Simulation summary

* TaCoNi(100) surface [I4mm], d_slab = 6.2 Å: r2SCAN meta-GGA (remark: doubtful) work function φ 4.1 eV
* Mg2Rh4SnGe [P4/mmm], neutral germanium antisite on the magnesium site (GeMg) (14-fold site), 32-atom simulation cell, with respect to the elemental phases: GGA-PBEsol defect formation enthalpy ΔHf 1.0 eV
* W3Al8, (100) film, about 13 Å thick ({320} on the underlying tetragonal axes), with Co for the outermost Al: HSE06 hybrid DFT (remark: doubtful) work function φ 4.4 eV
* CsTl2NbTe4 [I-42m], (100) surface, 12.3 Å film: HISS calculated direct band gap 1.974 eV